- CaSn5 (Cmmm): r²SCAN EFG Vzz (Ca) 1.47 ×10²¹ V/m², (Vxx − Vyy)/Vzz at the Ca site 0.78, Ca quadrupolar coupling constant CQ (absolute value) 1.45 MHz, highest Ca NQR frequency 0.291 MHz
- C13H18N2O2S (P-1): r²SCAN+rVV10 EFG Vzz (S) 3.95 ×10²¹ V/m², (Vxx − Vyy)/Vzz at the S site 0.38, S quadrupolar coupling constant CQ (absolute value) 6.63 MHz, highest S NQR frequency 3.39 MHz
- C5H7O2Tl (Iba2): r²SCAN+rVV10 EFG Vzz (Tl) -19.9 ×10²¹ V/m², (Vxx − Vyy)/Vzz at the Tl site 0.37
- La2FeGa2Ge4 (I4/mmm): r²SCAN EFG Vzz (La) -0.55 ×10²¹ V/m², (Vxx − Vyy)/Vzz at the La site 0.28, La quadrupolar coupling constant CQ (absolute value) 2.73 MHz, highest La NQR frequency 0.581 MHz, EFG Vzz (Fe) 2.90 ×10²¹ V/m², (Vxx − Vyy)/Vzz at the Fe site 0.25
- Sc2Zr2SbAs (I4mm): r²SCAN EFG Vzz (Zr) -2.91 ×10²¹ V/m², (Vxx − Vyy)/Vzz at the Zr site 0.09, Zr quadrupolar coupling constant CQ (absolute value) 12.4 MHz, highest Zr NQR frequency 3.70 MHz, EFG Vzz (Sb) 1.92 ×10²¹ V/m², (Vxx − Vyy)/Vzz at the Sb site 0.00
- PbP2O7 (P21): r²SCAN EFG Vzz (Pb) 7.81 ×10²¹ V/m², (Vxx − Vyy)/Vzz at the Pb site 0.42
- NiZnGa (Amm2): r²SCAN EFG Vzz (Ni) -3.11 ×10²¹ V/m², (Vxx − Vyy)/Vzz at the Ni site 0.14, Ni quadrupolar coupling constant CQ (absolute value) 12.2 MHz, highest Ni NQR frequency 6.11 MHz
- LaFe2C3 (Cmcm): r²SCAN EFG Vzz (La) 6.87 ×10²¹ V/m², (Vxx − Vyy)/Vzz at the La site 0.87, La quadrupolar coupling constant CQ (absolute value) 34.2 MHz, highest La NQR frequency 6.73 MHz, EFG Vzz (Fe) 6.09 ×10²¹ V/m², (Vxx − Vyy)/Vzz at the Fe site 0.13